compound	case	functional	remark	total spin population on the Ge atoms [electrons]	total spin population on the Si atoms [electrons]
zinc blende SiGe	vacant Ge site, ordered alloy phase, net charge -3, electron spin 1/2, defect symmetry ≈ C2v	r²SCAN on HSE06 geometries	a lower, rearranged state exists; the state is in doubt	0.37	0.63